Simulation summary

AuCoS2 in P63/mmc, No. 194 by r²SCAN → u_rms of Co along c at 298 K 0.057 Å, 298 K rms displacement ⟨u_⊥c²⟩^(1/2) of cobalt atoms 0.064 Å, u_rms of Au along c at 298 K 0.062 Å, 298 K rms displacement ⟨u_⊥c²⟩^(1/2) of gold atoms 0.126 Å, u_rms of S along c at 298 K 0.059 Å, 298 K rms displacement ⟨u_⊥c²⟩^(1/2) of sulfur atoms 0.071 Å